DFT results

DFT-r2SCAN run on chlorine at the (112̄4)[11̄00] symmetric tilt grain boundary in hcp ruthenium, most stable site, one solute atom per 0.65 nm² finished: shortest Cl-Ru distance from the solute = 2.31 Å, Bader charge of the Cl solute = -0.56 e, Voronoi volume of the Cl solute = 14.4 Å³